Calculated properties

Crystal	System	Theory	Remark	Total energy referenced to the corresponding polar-phase capacitor [meV per formula unit]
TaN(111)/t-ZrO2(100)/TaN(111) capacitor (P42/nmc film, Ta-terminated electrodes) under short-circuit boundary conditions	8 cation planes thick, polar-phase lattice imposed, pseudocubic Miller indices, fourfold axis in the interface plane along the polar phase's long axis, rock-salt TaN strained to the film, atomically sharp single-domain model	RPBE on r2SCAN+rVV10 geometries	not checked against measurements; an electrode reconstructed; an electrode reconstructed in the reference capacitor	23